With RPBE//rev-vdW-DF2, we obtain for the reaction H2O* → OH* + H* on Ru(0001) precovered with 9.8 CO per nm² (1.02 nm² cell) (remark: not checked against measurements) a reaction energy with each species adsorbed separately of 0.19 eV.
With rev-vdW-DF2, we obtain for an ordered monolayer of the thiol C4H10S (R-SH → RS* + H*, R = butyl, H* on a surface anion) on unfunctionalized AlN(10-10) (areal density 3.24 nm⁻², 1-molecule supercell) (remark: this kind of calculation missed its lab check) a film thickness from the topmost atom of the uncoated substrate to the topmost atom of the monolayer, ignoring hydrogen of 5.3 angstrom.
With HISS, we obtain for Rh on Si's site in 3C-SiC (F-43m) (net spin 1 μB at charge 0 and 2 μB at charge -1) (remark: such values missed their lab check) a vertical optical ionization energy, electron to the conduction band, initial charge state -1 of 0.66 eV and an E_em for hole capture at q = -1 (vertical, if radiative) of 2.09 eV.
With rev-vdW-DF2//r2SCAN+rVV10, we obtain for SrO-terminated tetragonal SrTiO3(001), initially clean, with 2.5 HF nm⁻² adsorbed (simulation cell with a 1.21 nm² cross-section parallel to the surface) a change in vacuum level on surface modification, aligned to the potential in the slab interior of 1.53 eV.
Calculations on an O atom (bonded to 1 Ga and 2 Zn at 1.83 to 1.93 Å) in amorphous multicomponent oxide with In, Ga and Zn cations in a mole ratio of 1:3:6 (pristine, quenched model 8) with LAK on r2SCAN geometries (remark: such values missed their lab check; a learned potential made the glass) yield a C_Q (e²qQ/h) of ¹⁷O of 3.91 MHz.
With r2SCAN on r2SCAN+rVV10 geometries, we obtain for a surface Hf atom (bonded to 6 O, and to N of the adsorbate; 3.1 Å below the adsorbate-free surface's top heavy atom) beside the adsorbed product of the step O-H* + O-Hf(NMe2)3* → (O)2Hf(NMe2)2* + HNMe2 (earlier: Hf(NMe2)4 binds at O-H and loses NMe2 as HNMe2) on amorphous HfO2 bearing 6.7 OH groups per square nanometer (adsorbate coverage of 0.84 per nm²) (remark: one small patch, and a learned potential made the glass; the product may have lower forms) a ground-state Bader charge of Hf of 2.64 e and a Bader charge of Hf with the core hole (hole charge included) of 2.77 e.
Calculations on an Os-for-Cd substitution in cadmium telluride (CdTe) (overall spin moment 0 μB when the defect charge is +2, 1 μB when it is +1) with r2SCAN + one-dimensional multiphonon theory with HSE06 coupling (remark: from an extrapolated curve; other routes probably dominate; such values missed their lab check badly, and real capture can be far faster) yield a direct multiphonon electron capture cross-section at 300 K, charge state +2 of 3.4e-22 cm².
Calculations on HBr adsorbed on Ge(110), with one H on each top Ge atom (coverage 0.74 per nm², intact) with HSE06-D3//r2SCAN+rVV10 (remark: not checked against measurements) yield an adsorption energy (negative if bound) of -0.22 eV.
With r2SCAN meta-GGA, we obtain for an In atom (bonded to 4 O; 3.59 Å from the defect) at an O vacancy holding two H (charge 0; as two H on metals; the missing O was bonded to 1 In and 3 Zn; nearest metals Zn at 1.8 Å, In at 1.8 Å, Zn at 2.2 Å, Zn at 2.7 Å and In at 3.2 Å) in amorphous indium zinc oxide with an atomic In:Zn ratio of 1:2 (remark: not checked against measurements; a learned potential made the glass; with the core hole its sign may differ) an In 1s BE shift (initial state only) vs. mean In BE of the defect-free film of 0.27 eV and a change in the atom's initial-state In 1s binding energy on introducing the defect of 0.11 eV.
With ωB97X-D3(BJ), we obtain for gaseous IrH2(SiHCl2)(PF3)3 a dipole moment of 3.45 D.
With HSE06 hybrid DFT, we obtain for Tc on Sn's site in rutile SnO2 (P42/mnm) (charge +1, spin 1, about C2h symmetry, nucleus: Tc with 6 O at 1.94 to 1.99 Å, part of the defect and with the most spin) (remark: transition-metal guests' couplings missed their lab check; the orbital term is left out, and may be large) an A_iso(⁹⁹Tc) of -305 MHz and a technetium-99 anisotropic hyperfine coupling b (A∥ = a + 2b) of 60.4 MHz.
Calculations on a Ca–Al defect pair (Ca_Ga–Al_Ga) in gallium(III) nitride (GaN) (charge +1, spin 1, about C1 symmetry, nucleus: Ga with 4 N at 1.93 to 1.96 Å, 1.96 Å from the atom with the most spin) with HSE06 hybrid DFT (remark: the isotropic part lacks core polarization) yield a smallest-magnitude principal value of the ⁶⁹Ga hyperfine tensor of -48.9 MHz, a ⁶⁹Ga principal hyperfine coupling constant (second largest in magnitude) of -51.1 MHz and a ⁶⁹Ga principal hyperfine coupling constant (largest in magnitude) of -52.3 MHz.
Calculations on Sn–O bond cleavage in Sn(OH)F2-OSn(OH)3 (a cluster model of SnO2) by F⁻ in aqueous solution (3 additional explicit water molecules, 1 M etchant, alternative to the lowest pathway found, incoming group binds to the metal first) with r2SCAN-D4/SMD//B3LYP-D4 (remark: this method missed its lab check; the metal has fewer neighbors than in many solids, so may react far more easily than its film; the metal may hold too few waters; ωB97M-V's barriers on metals are below measured ones; forms with a further bridge, which can be much lower, were left out) yield a Δ‡G at 25 °C (greatest increase from the reactants or any preceding local minimum) of 71.0 kJ mol⁻¹.
Calculations on a N–Al defect pair (N_B–Al_B) in h-boron nitride (at the measured lattice, charge +1, spin 1/2, about C1 symmetry, nucleus: N with 1 N at 1.34 Å, 1 B at 1.46 Å and 1 Al at 1.80 Å, 1.34 Å from the atom with the most spin) with r2SCAN on HSE06 geometries yield a ¹⁴N NQCC of 5.47 MHz and a net unpaired spin inside the atomic Voronoi polyhedron of 0.142 electrons.
Calculations on the gas-phase reaction Ru(dmpd)2 + C6H5OH → Ru(OC6H5)(dmpd) + Hdmpd (second reactant: a molecular model of a phenolic hydroxyl; surface modeled: an oxidised carbon mask, or a resist; Hdmpd: 2,4-dimethyl-1,3-pentadiene, dmpd: 2,4-dimethylpentadienyl) with transition-state theory with Eckart tunneling on ωB97M-V//ωB97X-D3(BJ) (remark: not checked against measurements; part of the path wasn't followed, so the barrier may be higher) yield a log₁₀ of the second-order rate constant (cm³ molecule⁻¹ s⁻¹) in the infinite-pressure limit at 100 °C of -24.9, a log₁₀ of the second-order rate constant (cm³ molecule⁻¹ s⁻¹) in the infinite-pressure limit at 200 °C of -22.9, a log₁₀ of the second-order rate constant (cm³ molecule⁻¹ s⁻¹) in the infinite-pressure limit at 300 °C of -21.7 and a log₁₀ of the second-order rate constant (cm³ molecule⁻¹ s⁻¹) in the infinite-pressure limit at 400 °C of -20.8.
With PBE0-D3(BJ)//ωB97X-D3(BJ), we obtain for the gas-phase protolysis Ti(N(CH3)2)3Cp + HCl → Ti(N(CH3)2)3Cl + CpH (remark: the same calculation in ωB97M-V missed its lab check on transition metals' reaction enthalpies) an enthalpy of reaction at 298 K of -56.1 kJ mol⁻¹.